First-principles data

Compound & Symmetry & Case & Theory & Remark & Result \\
\hline
Ta3WC3 & R3m & - & GGA-PBEsol & without LO-TO splitting & top optical phonon 704 cm⁻¹ \\
monoclinic ordered Hg$_{0.2}$Zn$_{0.8}$S$_{0.2}$Te$_{0.8}$ & No. 8 & neutral $\mathrm{Zn_{i}}$, supercell size: 30 atoms & HSE & - & theoretical widest gap near the Fermi level 1.040 eV; theoretical gap between filled and empty levels 1.040 eV \\